Simulation summary

## CrCoB3 (Cmcm)
r²SCAN results
formation energy per atom: -0.32 eV/atom

## monoclinic CeHf7O16 (#5)
r²SCAN results
formation energy per atom: -3.74 eV/atom